Calculated properties

SiCl4 adsorbed on Mo(110) | rev-vdW-DF2 | minimum adsorbate–surface Cl–Mo distance 2.71 Å | longest Cl–Si bond in the adsorbed species 2.07 Å